Computed values

With r2SCAN+rVV10, we obtain for the reaction Si-O + NH3 → Si-NH2 + H-O of one molecule with one Si-O bond in amorphous SiO2 of low density (mean over 3 typical bonds) (remark: barely checked against measurements; the glass is a bond-switching model; probably about 0.2 eV too low, to judge by coupled cluster on molecules; at some sites the starting state may be no true minimum; at some sites it includes the molecule's move from another atom, where it may react more easily) an ETS − E(lowest state of the molecule beside the bond) of 2.08 eV.
Calculations on the etch step (*Ge)2(*GeBr)GeBr + HF(g) → (*Ge)2(*GeBr)GeF + HBr(g) (HF replacing Br) on Ge(100)-(2×1), with one Br on each dimer atom (1.28 nm² cell) with r2SCAN+rVV10 (remark: this method missed its lab check on barriers) yield an activation barrier relative to the adsorbed reactants of 1.18 eV, a TS energy relative to isolated reactants of 0.87 eV, a reverse barrier from the adsorbed products of 0.59 eV and a maximum energy increase from any state to any later state along the reaction path, counting desorption of 1.18 eV.
With RPBE//r2SCAN+rVV10, we obtain for the reaction Si-H* + SiH(NMe2)3 → Si-NMe2* + SiH2(NMe2)2 (ligand's swap with surface hydrogen) on H-saturated Si(100)-2×1 (two H per dimer, one on each Si) (lateral cell size 1.18 nm²) (remark: not checked against measurements) an energy barrier relative to the adsorbed reactants of 1.85 eV, a TS energy relative to isolated reactants of 2.25 eV, a reverse barrier from the adsorbed products of 1.56 eV and an overall barrier height including desorption, max(Ej − Ei) over all states i and later states j of 2.25 eV.
Calculations on the etch step (*N)2(*NH)SiH + HCl(g) → (*N)2(*NH)SiCl + H2(g) (HCl replacing H) on β-Si3N4(0001) surface with 6.0 NH2 groups and 6.0 NH groups per nm² (1.50 nm² slab model) with RPBE//r2SCAN+rVV10 (remark: r2SCAN+rVV10 missed its lab check on barriers; a higher saddle may lie on the way; a proton is already shared or passed in the adsorbed state) yield an activation barrier relative to the adsorbed reactants of 1.82 eV.